BaSrIr4Ge4 in Cmmm, on the lattice of SrCaIr4Ge4
functional: r2SCAN meta-GGA
softest optical mode frequency at q = 0 (negative if unstable): 90.20 1/cm

Sb3As in R-3m
functional: r2SCAN meta-GGA
softest optical mode frequency at q = 0 (negative if unstable): 48.75 1/cm

zinc blende HgSe in F4̄3m, -2% (110) biaxial strain
functional: Stillinger-Weber (force field)
softest optical mode frequency at q = 0 (negative if unstable): 218.6 1/cm

Nb₂Cu in Fmmm
functional: DFT (PBEsol)
softest optical mode frequency at q = 0 (negative if unstable): 115.8 1/cm

Ti₃MoSi₂ in Fmm2, +1% [010] uniaxial strain
functional: DFT (PBEsol)
softest optical mode frequency at q = 0 (negative if unstable): 164.4 1/cm

ZrTi4HfN6 in P3m1
functional: DFT (PBEsol)
softest optical mode frequency at q = 0 (negative if unstable): 95.12 1/cm
phonon resistivity ρ_ph perpendicular to c at T = 300 K: 18.93 μΩ cm
300 K lattice-scattering resistivity along c: 18.13 μΩ cm
electron-phonon interaction constant lambda: 0.688
electron mean free path (EMFP) at 300 K: 4.277 nm

TaGe₂ in Fddd
functional: HSE06 hybrid DFT
softest optical mode frequency at q = 0 (negative if unstable): 105.8 1/cm

TiNbAl₆ in P4/mmm
functional: DFT (PBEsol)
softest optical mode frequency at q = 0 (negative if unstable): 158.7 1/cm
phonon resistivity ρ_ph perpendicular to c at T = 300 K: 16.81 μΩ cm
300 K lattice-scattering resistivity along c: 21.92 μΩ cm
electron-phonon interaction constant lambda: 0.115
electron mean free path (EMFP) at 300 K: 16.07 nm

ZrNbV4 in F-43m
functional: PET-OMat-S (machine-learned potential)
softest optical mode frequency at q = 0 (negative if unstable): 170.7 1/cm

Ga₄PAs₂Sb in P4̄2m
functional: GFN1-xTB (tight binding)
softest optical mode frequency at q = 0 (negative if unstable): 53.39 1/cm

NaLi₂BrI₂ in I4/mmm, at 2 GPa
functional: AM05
softest optical mode frequency at q = 0 (negative if unstable): 48.40 1/cm
average high-frequency dielectric constant: 3.869
long-wavelength refractive index n_∞ averaged over polarisation directions: 1.967
birefringence Δn (n_e − n_o): -0.027

Fr₂Ga₂P₂O in C2/m
functional: PET-MAD-S 1.6 (machine-learned potential)
softest optical mode frequency at q = 0 (negative if unstable): 40.40 1/cm

HfFe₄Pd in F4̄3m, [110]–[001] shear strain: +2.25%
functional: MACE-MPA-0 (machine-learned potential)
softest optical mode frequency at q = 0 (negative if unstable): 117.9 1/cm

SrRuTeO₆ in P312, uniaxial ε_[0001] = -2.4%, ε_⊥ = 0
functional: r2SCAN meta-GGA
softest optical mode frequency at q = 0 (negative if unstable): 134.9 1/cm

Cd₅STe₄ in I4̄
functional: DFT-LDA
softest optical mode frequency at q = 0 (negative if unstable): 41.59 1/cm

Zr₂WIn in P4/mmm
functional: PET-OMat-S (machine-learned potential)
softest optical mode frequency at q = 0 (negative if unstable): 114.0 1/cm

MgCd₂SeSTe in Cm, +1% (001) biaxial strain
functional: DFT (PBEsol)
softest optical mode frequency at q = 0 (negative if unstable): 45.22 1/cm

Rb₄KH₅ in R3̄m, -3% biaxial strain in (0001), no Poisson relaxation
functional: DFT (PBEsol)
softest optical mode frequency at q = 0 (negative if unstable): 36.10 1/cm
average high-frequency dielectric constant: 3.007
long-wavelength refractive index n_∞ averaged over polarisation directions: 1.734
birefringence Δn (n_e − n_o): 0.004

FeCoNi2 in P4/mmm, +2% biaxial strain in the (001) plane
functional: r2SCAN meta-GGA
softest optical mode frequency at q = 0 (negative if unstable): 196.8 1/cm

SrCaNCl in P3̄m1
functional: DFT-LDA
softest optical mode frequency at q = 0 (negative if unstable): 58.51 1/cm

In₅P₂As₃ in Imm2
functional: r2SCAN meta-GGA
softest optical mode frequency at q = 0 (negative if unstable): 47.91 1/cm
orientation-averaged phonon thermal conductivity at 300 K: 35.15 W m⁻¹ K⁻¹
orientation-averaged phonon thermal conductivity at 300 K for isotopically pure material: 35.23 W m⁻¹ K⁻¹

IBrCl2 in P-1, at 2 GPa
functional: HSE06+D3
softest optical mode frequency at q = 0 (negative if unstable): 51.81 1/cm

CuZnGaSe₃ in Cm
functional: r2SCAN meta-GGA
softest optical mode frequency at q = 0 (negative if unstable): 59.17 1/cm

TiPdNiIn in F4̄3m
functional: DFT (PBEsol)
softest optical mode frequency at q = 0 (negative if unstable): 91.15 1/cm